Calculated properties

We ran GGA-PBEsol on zinc-blende aluminum monophosphide and found that its shear modulus (Hill average) is 46.01 GPa, its Young's modulus (Hill average) is 117.3 GPa, its elastic constant C11 is 127.9 GPa, its elastic constant C12 is 66.05 GPa and its elastic constant C44 is 60.04 GPa.
When layered lithium cobalt dioxide (at 10 GPa) is calculated with DFT-LDA, the mean electron mass is 1.60 electron masses.